Within harmonic transition-state theory on r2SCAN+rVV10//rev-vdW-DF2, AlBrI_ads → AlI_ads + Br_ads on aluminum-terminated Al3Ta(110) (remark: the same calculation in rev-vdW-DF2 missed its lab check on barriers) is found to have a log10(k_1/s⁻¹), forward step, T = 200 °C of 6.7, a log10(k_1/s⁻¹), forward step, T = 300 °C of 7.7 and a log10(k_1/s⁻¹), forward step, T = 400 °C of 8.4.
the aqueous cleavage of the Hf-O bond of Hf(OH)3-OAl(OH)2(H2O) (a cluster model of doped or mixed HfO2) by acid hydrolysis with H3O⁺ (hydrolytic pathway, 1 M etchant, 3 added explicit waters) was studied in PBE0-D3(BJ)/SMD//B3LYP-D4 (remark: this method missed its lab check; includes the metal's uptake of water; the metal may hold too few waters; forms with a further bridge, which can be much lower, were left out), where its G(reactant complex) − G(separated reactants) at 25 °C equals -81.3 kJ/mol, its Gibbs free energy of activation for Hf–O bond cleavage at 25 °C relative to the separated reactants equals -32.4 kJ/mol and its ΔG_PC relative to isolated reactants (T = 25 °C) equals -65.9 kJ/mol.